DFT results

Crystal & System & Method & Remark & Bader charge of Co (ground state) [e] & Bader charge of Co (with the core hole, counting its charge) [e] & Local spin moment of Co (ground state) [μB] & Local spin moment of Co (with the core hole) [μB] \\
\hline
bare Co(0001) & surface Co atom (bonded to 2 H and 9 Co; 0.1 Å above the adsorbate-free surface's top heavy atom) beside reacted H2Se (split into Se (on Co) and 2 × H (on Co)), coverage 1.19 per nm² & r²SCAN on r²SCAN+rVV10 geometries & other products may be lower & 0.17 & 0.02 & 1.81 & 0.39 \\